Q: What does r2SCAN+U give for a random substitutional alloy of GdTixAl1−xO3 (x = 0.625) in No. 62?
A: The formation energy is -3.58 eV/atom.

Task: estimate the r2SCAN meta-GGA result for rhombohedral Ti8CN4 in No. 166.
Answer: formation energy -1.46 eV/atom